DFT results

compound	method	remark	result	measured
high-temperature hexagonal BaAl₂O₄ (0001) contacted by B2 YbIn (111)	r2SCAN+rVV10 with HSE06 band edges	this method failed a lab check: a barrier's change between two metals on one substrate	electron barrier 0.398 eV; hole barrier 5.24 eV	-
cubic SrS (100) contacted by rhombohedral Sb (01-15)	r2SCAN+rVV10 with HSE06 band edges	this method failed a lab check: a barrier's change between two metals on one substrate	electron barrier 2.08 eV; hole barrier 1.34 eV	-
monolayer MoSi2N4 on VS2	r2SCAN+rVV10 with HSE06 band edges	this method failed a lab check: a barrier's change between two contacts, against spectra	electron barrier 1.92 eV; hole barrier 0.462 eV	-
1L WSe₂ supported on HfSiS	r2SCAN+rVV10 with HSE06 band edges	this method failed a lab check: a barrier's change between two contacts, against spectra	electron barrier 1.24 eV; hole barrier 0.509 eV	-
γ-Sr₂GeSe₄ (100) contacted by cubic RuAl (110), coincidence cell 2	r2SCAN+rVV10 with HSE06 band edges	this method failed a lab check: a barrier's change between two metals on one substrate	electron barrier 1.12 eV; hole barrier 1.52 eV	-
Pt (001) bonded to Ta₂O₅ (110) (B-type pentoxide type)	r2SCAN+rVV10 with HSE06 band edges	-	electron barrier 2.28 eV	Pt on Ta2O5: Schottky barrier for electrons 0.7 eV (film, in Pt/Ta2O5/HfO2-x/Ti memristor stack)
rhombohedral B₆P (01-12) contacted by trigonal Ta₂C (0001)	r2SCAN+rVV10 with HSE06 band edges	this method failed a lab check: a barrier's change between two metals on one substrate	electron barrier 1.13 eV; hole barrier 2.08 eV	-
bixbyite Dy₂O₃ (110) contacted by B2 PrHg (110)	r2SCAN+rVV10 with HSE06 band edges	this method failed a lab check: a barrier's change between two metals on one substrate; 4f levels left out	electron barrier 1.05 eV; hole barrier 4.45 eV	-
P4/mmm CoPt(101) on P63mc BeO(10-10)	r2SCAN+rVV10 with HSE06 band edges	this method failed a lab check: a barrier's change between two metals on one substrate	electron barrier 5.33 eV; hole barrier 4.27 eV	-
P4/mmm TaRu(101) on F-43m ZnTe(100)	r2SCAN+rVV10 with HSE06 band edges	this method failed a lab check: a barrier's change between two metals on one substrate	electron barrier 1.52 eV; hole barrier 0.518 eV	-
GaN channel with an a-Al₀.₅Hf₀.₅O₁.₀₇N₀.₄₆ dielectric	r2SCAN with hybrid band edges	a learned potential made the glass; this method failed a lab check: barrier for electrons	electron barrier 1.47 eV	-
rhombohedral LaCuO₂ (01-12) contacted by trigonal Ta₂C (01-11)	r2SCAN+rVV10 with HSE06 band edges	this method failed a lab check: a barrier's change between two metals on one substrate	electron barrier 1.68 eV; hole barrier 2.13 eV	-
tetragonal BaAl₂Te₄ (100) contacted by TiSi₂ (010) [Cmcm], coincidence cell 2	r2SCAN+rVV10 with HSE06 band edges	this method failed a lab check: a barrier's change between two metals on one substrate	electron barrier 0.686 eV; hole barrier 1.33 eV	-
Pt(001) on NaF(110) (rock salt structure)	r2SCAN+rVV10 with HSE06 band edges	-	electron barrier 4.10 eV	-
spinel MgSc₂S₄ (100) contacted by tetragonal Fe₂B (001)	r2SCAN+rVV10 with HSE06 band edges	this method failed a lab check: a barrier's change between two metals on one substrate	electron barrier 0.660 eV; hole barrier 1.95 eV	-
α-FeSi2 on InGaAs2(001)	r2SCAN with HSE06 band edges	this method failed a lab check: a barrier's change between two contacts on one III–V crystal; this method failed a lab check: a barrier's change between two nitrides or other such compounds on Si or Ge	electron barrier -0.214 eV; hole barrier 0.733 eV	-
1L PdSe₂ supported on HfSiS	r2SCAN+rVV10 with HSE06 band edges	this method failed a lab check: a barrier's change between two contacts, against spectra	electron barrier 0.996 eV; hole barrier 1.25 eV	-
cuprite Cu₂O (110) contacted by hexagonal YSi₂ (10-10)	r2SCAN+rVV10 with HSE06 band edges	this method failed a lab check: a barrier's change between two metals on one substrate	electron barrier 0.973 eV; hole barrier 0.979 eV	-
Pmmn RuB2(110) on P-3m1 CaZn2As2(10-11)	r2SCAN+rVV10 with HSE06 band edges	this method failed a lab check: a barrier's change between two metals on one substrate	electron barrier 0.458 eV; hole barrier 0.755 eV	-
anti-K2NiF4-type Ca₄P₂O (001) contacted by cubic SrMg (110)	r2SCAN+rVV10 with HSE06 band edges	this method failed a lab check: a barrier's change between two metals on one substrate	electron barrier 0.185 eV; hole barrier 1.85 eV	-
tetragonal ZnGeP₂ (100) contacted by B1 LaBi (100)	r2SCAN+rVV10 with HSE06 band edges	this method failed a lab check: a barrier's change between two metals on one substrate	electron barrier 1.15 eV; hole barrier 0.718 eV	-
PdSi/SiGe (110) interface	r2SCAN with HSE06 band edges	-	electron barrier 0.845 eV; hole barrier 0.189 eV	-
tetragonal Ba₂ZrO₄ (001) contacted by cubic Ir (100)	r2SCAN+rVV10 with HSE06 band edges	this method failed a lab check: a barrier's change between two metals on one substrate	electron barrier 1.98 eV; hole barrier 2.63 eV	-
Mo5Si3 on Ge(110)	r2SCAN with HSE06 band edges	-	electron barrier 0.541 eV; hole barrier 0.112 eV	-